Calculated properties

Formula & System & Method & Result \\
\hline
gaseous Ga(OH)(Me-amd)2 & name: bis(N,N'-dimethylacetamidinato)(hydroxo)gallium & ωB97X-D3(BJ) & Ga–O distance 1.817 angstrom; distance from the Ga centre to the nearest ligand N atom 1.975 angstrom; maximum centre-to-ligand Ga–N distance 2.140 angstrom; minimum N-Ga-N angle 64 degrees; largest N–Ga–N bond angle 155 degrees; smallest nitrogen–gallium–oxygen angle 102 degrees \\
fourth transition state in the aqueous cleavage of the Ga-O bond of Ga(OH)2(H2O)-OSi(OH)3 (a cluster model of a silicate of Ga) by H3PO4 & 3 further explicit waters, etchant at 1 mol/L, a path on which the metal first binds the new group; at this point: Ga-O breaks & B3LYP-D4/C-PCM & interatomic distance r(Ga-O) for the bond to the departing group 2.819 angstrom; imaginary frequency magnitude 44 1/cm \\